formula; space group; case; functional; surface energy of the lowest termination of the easiest face [J/m²]; work function of the lowest termination of the easiest face [eV]; share of Si in the easiest face as seen from above [%]
trigonal Co5 Si1 Zr3; No. 164; element: Si; GGA-PBEsol; 2.13; 3.50; 34